Tl₂CeGeSe₄ [P2/m, no. 10] by r2SCAN+rVV10 => distance to the next valence band 0.58 eV
CsMg(NH)(NH2) [Pnma] by r²SCAN => distance to the next valence band 0.00 eV